DFT results

formula	space group	system	functional	result
CuGeON	Pmc21	at 300 K	r²SCAN	ω at 50% κph accumulation (100 nm grains) 98 cm-1; ω at 90% κph accumulation (100 nm grains) 251 cm-1
PtGe2	Pnnm	-	r²SCAN	root-mean-square displacement of Pt along one axis at 298 K 0.075 Å; root-mean-square displacement of Ge along one axis at 298 K 0.081 Å